DFT results

| compound | case | method | remark | reactant adsorption energy (negative if bound) [eV] | energy of reaction ΔEr (reactants and products both separated) [eV] | E_rxn at the preferred site among those considered (non-interacting reactants to non-interacting products) [eV] | energy change on going from infinitely separated reactants to surface-bound products, before any desorb [eV] | energy of desorption of the volatile reaction product [eV] |
|---|---|---|---|---|---|---|---|---|
| α-cristobalite SiO2(101) with a single-silanol density of 4.9 nm⁻² | reaction La-O-H* + SiH3(NiPr2) → La-O-SiH3* + HNiPr2 (next cycle's ligand exchange; following O-H* + LaCp3 → O-La(C5H5)2* + CpH and then O-La(C5H5)2* + H2O → O-La(C5H5)(OH)* + CpH and then O-La(C5H5)(OH)* + H2O → O-La(OH)2* + CpH; the grafted La is bonded to two O and two OH of the surface), 1.63 nm² cell | RPBE//r2SCAN+rVV10 | not checked against measurements; the reference surface relaxed to a lower form; the starting fragment isn't quite the equation's | 0.08 | -0.64 | -0.63 | -0.25 | -0.40 |